First-principles data

* GaAsO<sub>3</sub> (space group R-3), (0001) surface plane: r2SCAN+rVV10 IP 6.27 eV
* La<sub>2</sub>CuNbO<sub>6</sub> (space group P2<sub>1</sub>/c), (0 1 0) surface plane: r2SCAN IP 4.61 eV
* Ba<sub>2</sub>IF<sub>3</sub> (space group P4/nmm), (0 0 1) surface plane: r2SCAN IP 7.17 eV
* ordered InSe<sub>0.5</sub>S<sub>0.5</sub> (space group Pmn2<sub>1</sub>), (1 1 0) surface plane: r2SCAN+rVV10 IP 5.59 eV
* K4Cu2Te2S (space group Pbcn), (111) surface: r2SCAN IP 3.43 eV
* InGaN2 (space group Pna21), (100) surface: r2SCAN+rVV10 IP 5.47 eV
* ordered CdTe<sub>0.5</sub>Se<sub>0.5</sub> (space group P-4m2), (1 1 2) surface plane: r2SCAN+rVV10 IP 5.70 eV
* KTl<sub>2</sub>In<sub>3</sub>Te<sub>2</sub>Se<sub>4</sub> (space group I4/mcm), (1 1 0) surface plane: r2SCAN+rVV10 IP 4.36 eV
* chalcopyrite copper gallium ditelluride, (1 1 0) surface plane: r2SCAN IP 4.88 eV
* Mg<sub>3</sub>In<sub>4</sub>Se<sub>9</sub> (space group C2), (1 0 -3) surface plane: r2SCAN+rVV10 IP 5.90 eV
* GaAlSe<sub>3</sub> (space group P31c), (10-10) surface plane: r2SCAN+rVV10 IP 5.76 eV
* scheelite SrWO4 (space group I41/a), (001) surface: r2SCAN IP 7.51 eV